First-principles data

compound, symmetry, case, functional, Weiss temperature θ from a fit to spin-configuration energies [K], spin-wave bandwidth (total-energy mapping method) [meV], magnon velocity from energy mapping [km/s]
FeLiS2, I-42d, transition: Néel, r2SCAN fit to orders, -2368, 192, 72.3